Zr2CuGe2 (C2/m, #12) was studied in r2SCAN, where its electrons per atom (filled shells, Zr 4d) equals 3.2, its band centre from the Fermi level (filled shells, Zr 4d) equals -2.12 eV, its electrons per atom (filled shells, Cu 3d) equals 9.7, its band centre from the Fermi level (filled shells, Cu 3d) equals -3.86 eV, its electrons per atom (filled shells, Ge 4s) equals 1.3 and its band centre from the Fermi level (filled shells, Ge 4s) equals -9.40 eV.
TiCu4Zn (Pmmm, #47) was studied in r2SCAN (remark: metallic, and in good metals electrons carry most of the heat), where its bulk over shear modulus equals 3.04, its longitudinal sound speed equals 5.07 km/s, its transverse sound speed equals 2.43 km/s, its mean sound speed equals 2.73 km/s, its Debye temperature equals 349 K and its minimum lattice thermal conductivity equals 1.0 W/(m K).
ordered Sr0.5Ca0.5Bi2 (Pm, #6) was studied in r²SCAN+rVV10, where its shear modulus equals 19.9 GPa, its Young's modulus equals 50.9 GPa, its Poisson ratio equals 0.28, its density equals 8.34 g/cm³, its hydrostatic bulk modulus equals 36.3 GPa and its universal anisotropy index equals 0.77.
FePt2Ag (R-3m, #166) was studied in r2SCAN, where its magnetisation equals 0.73 T and its spin polarisation at Fermi level equals -39 %.